First-principles data

[r2SCAN+rVV10 with PBEsol's Born charges and ε∞] Be-alloyed rock-salt MgO containing 1 Be in place of Mg per 16 formula units, (111) film clamped to the lattice of NbN, space group Cm, pseudocubic axes a ≤ b ≤ c, single domain at 0 K and fixed strain (remark: not checked against measurements; r2SCAN+rVV10 misses the rise in permittivity seen in real (Be,Mg)O films): relative permittivity normal to the film between −1 and +1 MV/cm = 12.3, induced polarization along the film normal at E = 1 MV/cm = 1.00 μC/cm2, dielectric energy storage density under a field of 1 MV/cm perpendicular to the film = 0.50 J/cm³
[DFT (LDA)] Ca-doped Sr3Ti2O7 (Ruddlesden-Popper phase, 4 Sr replaced per 2 formula units), lowest arrangement found, stress-free, space group Cmc21, the ideal Ruddlesden-Popper cell's axes a ≤ b, single domain at 0 K and fixed strain (remark: the same calculation in r2SCAN+rVV10 missed its lab check; the cell is polar, so this may be a frozen ferroelectric's response): large-signal εr (E ∥ b, ±1 MV/cm) = 75.9, induced polarisation along the b axis at 1 MV/cm, in the stiffer sense = 5.40 μC/cm2, charged energy density for a b-axis field of 1 MV/cm with the dielectrically stiffer polarity = 2.57 J/cm³, b-axis polarisation at 1 MV/cm relative to zero field (softer sense) = 7.86 μC/cm2, ESD at 1 MV/cm along b (softer bias polarity) = 4.22 J/cm³